First-principles data

HISS run on H interstitial near the amorphous HfO₂/amorphous Al₂O₃ interface, on the a-Al₂O₃ side, 1.9 Å from interface 2, bonds: 1 O at charge +1, 2 Hf at charge -1 (remark: one site in one model; a metastable level in HSE06; the H stays a proton, with its electrons on the stack's own atoms; its depth differs with its charge; the same calculation in HSE06 missed its lab check) finished: Et − Ev (0/-1), a-HfO₂ = 2.90 eV